Calculated properties

| Compound | Space group | Case | Theory | Remark | Result |
|---|---|---|---|---|---|
| non-crystalline Ga-Zn oxide of metal composition Ga:Zn = 5:1 | - | O atom (neighbours Ga at 1.81 Å (which has 4 O), Ga at 1.91 Å (3 O), Zn at 1.94 Å (4 O); 3.16 Å from the defect) at an O vacancy (charge 0; the missing O was bonded to 3 Ga; nearest metals Ga at 1.6 Å, Ga at 1.6 Å, Ga at 2.9 Å, Zn at 3.7 Å and Ga at 3.7 Å), spectrum broadened by 1 eV, photon energies calibrated using the experimental ZnO peak | r2SCAN with a full core hole | such values missed their lab check; a learned potential made the glass | O K-edge absorption threshold (taken at a cross-section of 0.25 Mb) 532.29 eV; normalized first moment of the O K-edge XAS spectrum over 528–548 eV 538.78 eV; X-ray absorption peak energy Ep (O K edge, 1st of 3 peaks) 534.5 eV; photon energy of O K-edge absorption peak 2 of 3 538.5 eV; O K-edge absorption peak energy (3rd of 3 peaks) 544.3 eV |
| Ti | P63/mmc | interstitial He, another low site, He next to 4 Ti, 1.65 Å from the nearest ideal Ti site | r2SCAN+rVV10 on rescaled r2SCAN geometries | not checked against measurements | energy relative to the most stable r2SCAN site (He with 3 Ti neighbors) excluding zero-point energy 0.21 eV |
| surface formed when 8.5 H atoms per nm² are added to clean Si(100) with p(2×2) dimer buckling | - | recoil ejection of H from the surface, 3.702 eV H recoil perpendicular to and away from the surface, outermost site, 1 H–Si surface bond, cell area 1.18 nm², 0 K, one run | r2SCAN molecular dynamics | - | maximum restoring force F_max on H 2.89 eV/Å; outward z-displacement of H at max. force 0.53 Å; outgoing angle θ_out measured from the normal as the H gets clear of the surface 26 °; in-plane kinetic energy of H on leaving the surface 0.04 eV; total kinetic energy of the slab atoms at the moment the H comes clear 0.03 eV; greatest atomic displacement in the substrate at the instant the recoiling H escapes 0.08 Å |
| indium arsenide | F4̄3m | [110] compression with full transverse and shear relaxation | r²SCAN | past the first instability in r2SCAN | lowest normal-mode frequency of a small supercell at 14% compression strain (center-of-mass translations omitted, negative for an unstable mode) 0.69 THz; lowest normal-mode frequency of a small supercell at 16% compression strain (center-of-mass translations omitted, negative for an unstable mode) -0.36 THz; lowest normal-mode frequency of a small supercell at 18% compression strain (center-of-mass translations omitted, negative for an unstable mode) -0.79 THz |
| amorphous In-Ga oxide (In:Ga = 3:1) | - | O atom (bonded to 3 In and 1 Ga; 2.96 Å from the defect) at an O vacancy holding one H (charge +1; as H on metal; the missing O was bonded to 4 In; nearest metals In at 2.0 Å, In at 2.2 Å, In at 2.4 Å, In at 2.6 Å and In at 3.3 Å) | r²SCAN | not checked against measurements; a learned potential made the glass; without the cell's charged background, about 0.2 eV higher per unit of positive charge; with the core hole its sign may differ | initial-state O 1s core-level binding energy shift relative to the O average in the defect-free film 0.16 eV; initial-state O 1s core-level binding energy shift relative to the same atom in the defect-free structure 0.14 eV |
| process Hf(NH₂)Cl(a) → Hf(HCl)(NH)(a) at the Hf/N-terminated HfN(100) surface | - | - | harmonic transition-state theory on RPBE//rev-vdW-DF2 | - | log10(kf/s⁻¹) at 200 °C -20.6; log10(kf/s⁻¹) at 300 °C -14.4; log10(kf/s⁻¹) at 400 °C -10.1; log10 kb(300 °C) in s⁻¹, backward reaction 11.8 |
| SiO₂ on fully strained Si₀.₇₅Ge₀.₂₅(110) (a∥ = a_Si) | - | Si dangling bond (backed by three Si, a centre of the Pb family) near the interface, 0.7 Å into the Si0.75Ge0.25 from interface 2, total charge 0, reaction: Si• + HF → Si-F + H | r²SCAN | one path at one site in one model; the released atom ends up bonded, not free; not checked against measurements | activation barrier in the forward direction 0.94 eV; backward barrier 1.23 eV; energy change of the reaction (products minus reactants) -0.29 eV |
| c-indium(III) oxide | - | pair made of N replacing O and the In vacancy, charge +1, spin 1/2, on the In site with 6 O at a mean 2.19 Å, about C1 symmetry, nucleus: In with 5 O at 2.09 to 2.24 Å, 3.45 Å from the atom with the most spin | PBEsol on HSE06 geometries | this charge is never the stable one; the isotropic part lacks core polarization | ¹¹⁵In isotropic hyperfine constant 60.4 MHz; axial hyperfine parameter b for indium-115 (with A∥ = a + 2b) 1.39 MHz |
| reaction Co(tmeda)Cl2* → Co(tmeda)Cl* + Cl* on Si-terminated CoSi2(111) precovered with 8.1 H per nm² | - | 1.49 nm² cell, tmeda: tetramethylethylenediamine | harmonic transition-state theory on optB88-vdW//rev-vdW-DF2 | the same calculation in rev-vdW-DF2 missed its lab check on clean surfaces' barriers; an adsorbed state may be short-lived; it may split as it lands; the layer has a lower arrangement that the search missed; the barrier may be far too high, as the path may not begin at the reactant's lowest pose; the barrier may be far too high, as the top wasn't joined to the reactant; no saddle, as the path falls straight to the products; may be too fast, as any rise to the separated fragments isn't counted | log10(kf/s⁻¹) at 200 °C 8.4; log10(kf/s⁻¹) at 300 °C 9.0; log10(kf/s⁻¹) at 400 °C 9.4 |
| ordered Sc₀.₁₂₅Al₀.₈₇₅N | Cm | interstitial Pd, ordered alloy | HSE | a lower state may be missing; not converged with the cell's size; this method missed its lab check on levels | E_ZPL (electron capture, initial charge +1) 3.62 eV; relaxation energy for electron capture in charge state +1 0.78 eV; average phonon energy for electron capture in charge state +1 71 meV; classical NMP barrier (e⁻ capture, initial charge state +1) 2.59 eV; emission peak energy for radiative electron capture in charge state +1 2.84 eV; emission linewidth at room temperature for electron capture by the +1 charge state 0.59 eV |
| hafnon (hafnium silicate) | - | Pt replacing Si | DD-RSH-CAM | - | upper limit of the stable charge-state range 2 e; lowest stable net charge -4 e |
| bare Rh(111) | - | I atom (bonded to 3 Rh of the surface) of reacted HI (split into I (on Rh) and H (on Rh)), coverage 1.01 per nm² | PBEsol ΔSCF on r2SCAN+rVV10 geometries | not checked against measurements; other products may be lower | I 3d5/2 binding energy shift relative to I bonded to H in gas-phase HI (work function of the adsorbate-free surface added) -2.49 eV |
| regular Si-Si bond with added S near the interface of Si₄O₅N₂ on Si(001) | - | 0.1 Å from interface 2 on the amorphous Si₄O₅N₂ side | HISS | one site in one model; one charge is only metastable; the passivant doesn't stay bonded at the defect; includes a wider rearrangement of the stack; the same calculation in HSE06 missed its lab check | energy of the 0/-1 charge transition level above the valence-band maximum of silicon 2.58 eV; energy of the 0/-2 charge transition level above the valence-band maximum of silicon 1.97 eV |
| MgSiO₃ glass | - | one triplet O2 molecule, min.-energy site, 1 cell, d(center–nearest atom) = 2.73 Å in pristine glass, min. contact d(O···Mg) = 2.68 Å | rev-vdW-DF2 on r2SCAN+rVV10 geometries | not checked against measurements; a learned potential made the glass; the search can miss sites where the gas takes an electron or reacts | incorporation energy E_inc (free-gas reference, negative means bound) -0.19 eV |
| Si–Si bond rupture in aqueous medium with OH⁻ as the etching species (silicon represented by the cluster SiH(SiH₃)₂–SiH₃) | - | no further explicit solvent waters, etchant at 1 M, associative pathway | PBE0-D3(BJ)/SMD//B3LYP-D4 | this method missed its lab check; with so few waters the separated reactants lie too high, so the etchant seems too reactive | ΔGRC relative to isolated reactants (T = 25 °C) 18.5 kJ/mol; Gibbs energy of activation Δ‡G for TS1 measured from the isolated reactants (formation of the Si-O bond, 25 °C) 34.8 kJ/mol; Gibbs energy change from the separated reactants to the first intermediate (adduct) at 25 °C -19.8 kJ/mol; G(TS2) − G(separated reactants) for the Si–Si bond-breaking step at 25 °C 4.9 kJ/mol; second-intermediate free energy referenced to the free reactants (bond broken, entering group bonded to the centre, 25 °C) -7.6 kJ/mol; relative Gibbs energy of the third transition state (hydrogen transfer, 25 °C, separated reactants = 0) -3.7 kJ/mol |
| zinc blende Zn₀.₆₇Mg₀.₃₃O:S with S on 8.33% of anion sites | - | σ = 0, single SQS configuration, Zn₃₂Mg₁₆O₄₄S₄ | r2SCAN+rVV10 | - | effective coordination number of Zn 3.8; average bond length of Zn 1.992 Å; effective coordination number of Mg 4.0; average bond length of Mg 1.969 Å; effective coordination number of O 4.0; average bond length of O 1.975 Å |
| complexation of [Sc(H₂O)₇]³⁺ by C₁₀H₁₂N₂O₈⁴⁻ in aqueous solution, forming [Sc(C₁₀H₁₂N₂O₈)(H₂O)]⁻ and releasing 6 H₂O | - | ligand, in any protonation state: ethylenediaminetetraacetate | LC-ωPBE-D3(BJ)/SMD//B3LYP-D4 with no outer waters | the same calculation in ωB97M-V/SMD missed its lab check; the method's mean absolute error on like measurements is 10.4 log units | log stability constant (log₁₀ K) at 25 °C 66.5 |
| Si–N bond-breaking step in the wet etching of SiCN (modeled by the Si(CH₃)(OH)₂-NHSiH₃ cluster) by aqueous HF with HCl | - | associative reaction path, 1 M etchant as a preformed complex, 3 added explicit waters | ωB97M-V/C-PCM//B3LYP-D4 | this method missed its lab check | ΔGRC relative to isolated reactants (T = 25 °C) -6.4 kJ/mol; Gibbs energy of activation for TS1 measured from the separated reactants (Si-F formation and H transfer, 25 °C) 19.0 kJ/mol; relative Gibbs energy of the intermediate adduct (25 °C, separated reactants taken as zero) -13.0 kJ/mol; Gibbs free energy of the product complex relative to the separated reactants at 25 °C -88.2 kJ/mol |
| monoclinic hafnia | - | pair made of Sr replacing Hf and W replacing Hf, charge -2, spin 1, about C1 symmetry, nucleus: O with 2 Hf at 2.04 to 2.09 Å and 1 W at 2.08 Å, 2.08 Å from the atom with the most spin | r2SCAN on HSE06 geometries | - | ¹⁷O quadrupolar coupling constant CQ -2.83 MHz; integrated spin magnetization in the atom's Voronoi volume 0.079 electrons |
| an extra Sc atom in fluorosilicate glass (SiOF) with 7% F | - | charge 0, mean over cells' lowest sites | r2SCAN+rVV10 on r2SCAN geometries | not checked against measurements; the glass is a bond-switching model | solution energy relative to bulk Sc 0.73 eV; solution energy referenced to the isolated Sc atom -3.47 eV |
| bare GaN(10-10) | - | ordered monolayer of the alcohol C10H5F17O (R-OH → RO* + H*, R = 1H,1H,2H,2H-perfluorodecyl, H* on a surface anion), 2.43 molecules per nm², 2 per cell | rev-vdW-DF2 | - | tail gauche bond count 1 per cell; mean count of surface attachment bonds 1 per molecule; mean bond length between adsorbate O and surface Ga 1.84 Å |
| the reaction Ir(EtCp)(chd)* → Ir(cyclo[CH2CHCHCHCHCH])(EtCp)* + H* on Ir(111) precovered with 1.2 (EtCp) per nm² | - | 1.61 nm² cell, chd: 1,3-cyclohexadiene | harmonic transition-state theory on RPBE//rev-vdW-DF2 | any barrier to entering the layer is left out; may be too fast, as any rise to the separated fragments isn't counted | log10 of the reactive sticking probability at 300 °C, assuming no blocking by the layer -15.0 |
| non-crystalline In-Zn oxide of metal composition In:Zn = 1:1 | - | O atom (bonded to 3 Zn; to 1 In and 3 Zn without the defect; 2.26 Å from the defect) at an O vacancy (charge +2; the missing O was bonded to 1 In and 2 Zn; nearest metals Zn at 2.0 Å, In at 2.1 Å, Zn at 2.4 Å, Zn at 3.4 Å and Zn at 3.4 Å) | HSE06 on r2SCAN geometries | such values missed their lab check; a learned potential made the glass; includes a lasting rearrangement of the glass | ¹⁷O QCC (C_Q) 3.17 MHz |
| amorphous InGaZnO_x (In/Ga/Zn molar ratio 10/1/1) | - | In atom (bonded to 5 O; 3.49 Å from the defect) at interstitial H (charge -1; as H on metal; nearest metals In at 1.7 Å, Zn at 2.2 Å, Ga at 3.0 Å, In at 3.1 Å and In at 3.5 Å) | r²SCAN | not checked against measurements; a learned potential made the glass; usually not the lowest form at this charge; includes a lasting rearrangement of the glass; without the cell's charged background, about 0.2 eV higher per unit of positive charge; with the core hole its sign may differ | initial-state In 1s core-level binding energy shift relative to the In average in the defect-free film 0.19 eV; initial-state In 1s core-level binding energy shift relative to the same atom in the defect-free structure 0.01 eV |
| orthorhombic (Pca2_1) ZrO₂(001) ferroelectric capacitor with Ti-terminated TiN(111) electrodes at zero bias | - | 8 cation planes thick, rock-salt TiN strained to fit the film, abrupt single-domain model, polarization counted from cubic fluorite, with 1 O removed for each outermost cation at its top interface, polarized toward the top interface | RPBE on r2SCAN+rVV10 geometries | not checked against measurements; a band edge is near the Fermi level in r2SCAN+rVV10, so carriers may spill into the film; electrons in the film probably pin an interface's barrier; the film became distorted at an interface; a band edge is near the Fermi level in r2SCAN+rVV10, so carriers may spill into the film in the reference capacitor; electrons in the film probably pin an interface's barrier in the reference capacitor | shift in the top-electrode electron injection barrier, referenced to the stoichiometric interface -0.11 eV |
| LaCl₃(101̄0) surface | - | reaction La(DME)* + 3 Cl* → La vacancy + LaCl3(DME)(g) (DME = 1,2-dimethoxyethane) at a top La atom (originally bonded to 8 Cl), periodic surface cell, 1.96 nm² in area | rev-vdW-DF2//r2SCAN+rVV10 | not checked against measurements | energy required for desorption of the etch product 3.94 eV |
| one Nb atom on free-standing monolayer 1H-WSe2 with a vacancy of one W and all its six Se neighbours | - | at the transition state for passing through | r2SCAN+rVV10 | the top is a crossing of two electronic states | d⊥ from the sheet mid-plane 0.00 Å; net Bader charge of Nb 1.03 e; Hirshfeld-partitioned spin magnetization on Nb 0.01 μB; total spin magnetic moment 1 μB; closest Nb–Se distance 2.46 Å; closest Nb–W distance 2.76 Å |
| InGaZnO4 (R3m) with Y on 11.1% of the In sites (1.4×10²¹ cm⁻³) | - | crystal with Ga and Zn in separate layers, periodic array of neutral dopants, at the undoped r2SCAN lattice, no spin-orbit coupling | LAK on r2SCAN geometries | not checked against measurements | dopant-induced VB edge shift (host-core reference) -0.008 eV; band-unfolding weight of the VBM state 99 %; percentage contribution of yttrium to the valence band maximum (VBM) 0.1 %; ΔEC on doping (host-core aligned) 0.139 eV; retained spectral weight at the conduction band minimum (CBM) 95 %; percentage contribution of yttrium to the conduction band minimum (CBM) 0.9 % |
| C_O + H near the interface of amorphous SiO₂ on amorphous InGaZnO₄ | - | 4.0 Å from interface 1 on the amorphous InGaZnO₄ side | r²SCAN | one site in one model; one charge is only metastable; the passivant doesn't stay bonded at the defect; includes a wider rearrangement of the stack; an unsure charge correction; its depth differs with its charge; the same calculation in HSE06 missed its lab check | E(+7/+6) − EV, with EV of amorphous InGaZnO₄ 3.15 eV; E(+5/+4) − EV, with EV of amorphous InGaZnO₄ 4.37 eV |
| ordered Hf₀.₅Zr₀.₅O₂ | Pc | pair made of Ta replacing Hf and the O vacancy, polar orthorhombic phase, Hf and Zr in alternate (001) planes, charge -2, spin 1/2, on the O site with 1 Hf and 2 Zr at a mean 2.11 Å, about C1 symmetry, nucleus: Hf with 7 O at 2.05 to 2.27 Å, 3.45 Å from the atom with the most spin | PBEsol on HSE06 geometries | - | integrated spin magnetization in the atom's Voronoi volume 0.002 electrons |
| Si₀.₅Ge₀.₅(100)-p(2×2) (clean, asymmetric-dimer model) | - | surface Si atom (bonded to Si and 2 Ge, and to N of the adsorbate; 0.5 Å below the adsorbate-free surface's top heavy atom) beside reacted Sn(NMe2)4 (split into C6H18N3Sn (on Ge and Si) and C2H6N (on Si)), surface concentration Γ = 0.82 nm⁻² | HSE06 ΔSCF on r2SCAN+rVV10 geometries | its lab check passed, but had no case like this; one random arrangement of the alloy; other products may be lower | EB(Si 2p3/2) (adsorbate-free surface E_vac = 0, calibrated to one experimental line) 104.72 eV; EB(Si 2p3/2) − EB(substrate Si 2p3/2) 0.50 eV |
| single Pb atom adsorbed on monolayer 1T-PtS₂ | - | - | transition-state theory on HSE06//r2SCAN+rVV10 with r2SCAN+rVV10's prefactor | the same calculation in r2SCAN+rVV10 missed its lab check on barriers; the program warned about an electronic state; may depend on the cell and k-mesh; assumes that the spin changes freely along the path | k_hop per path along the easiest direction (T = 25 °C) 2e+09 s⁻¹; k_hop per path along the easiest direction (T = 100 °C) 7.8e+09 s⁻¹; k_hop per path along the easiest direction (T = 250 °C) 3.7e+10 s⁻¹ |